Simulation summary

monoclinic ReWO₄ (P2₁) by r2SCAN meta-GGA => total magnetic moment per atom 0.00 μB/atom
FeMoO4 (P2/c) by r2SCAN+U => ΔE_f -1.79 eV/atom [lab value: FeMoO4 (monoclinic, C2/m): formation enthalpy -1.8314 eV/atom (298 K)]
tetragonal Sn₄Ni₅CoTi₄ (I-42m), double counting: fixed, kelvin: 600 by PBEsol+DMFT at 600 K with a fixed double counting, paramagnetic => E_g (DMFT, paramagnetic) 0.0 eV, DFT+DMFT mass enhancement factor 1.8, γ_DMFT per f.u. 34.7 mJ/(mol K²), largest long-time local moment (z component, paramagnetic DMFT) 0.9 Bohr magnetons, maximum root-mean-square z component of the instantaneous local moment in DMFT 1.63 Bohr magnetons
Rb3Sc3Sn2Se10 (C2/m) by HSE06 hybrid DFT => computed band-gap energy 1.19 eV
cubic GaMg₃Yb₄ (Im-3m) by r2SCAN meta-GGA => theoretical density 6.51 g/cm3, cohesive energy per atom 2.22 eV/atom, density of states at the Fermi level 1.395 per eV per atom
cubic CuCo₆Fe (Fm-3m) by r2SCAN meta-GGA => maximum local moment m_max 2.91 Bohr magnetons, volume magnetization μ_0M 1.83 T, abs(P(E_F)) 67 %, energy change from FM to the most stable non-FM ordering 133 meV per magnetic atom
orthorhombic BiAg₂K (Cmmm) by r2SCAN meta-GGA => volume per atom 35.2 Å³ per atom
tetragonal MnReMo₆ (I4/mmm) by r2SCAN meta-GGA => energy change from FM to the most stable non-FM ordering 118 meV per magnetic atom
rhombohedral MoCrAl₂O₆ (R3) by r2SCAN+U => G-modulus 128 GPa, Young's modulus (Y) 325 GPa
cubic Mg₄O₁₃S₃ (P-43m) by GGA-PBE => computed minimum vertical gap between the valence and conduction bands 5.21 eV
monoclinic VP₂O₇ (P2₁/c) by PBE+U => computed minimum vertical gap between the valence and conduction bands 1.24 eV
cubic ZrMg₄Cu₃O₁₂ (Im-3) by r2SCAN meta-GGA => ΔE_f -1.71 eV/atom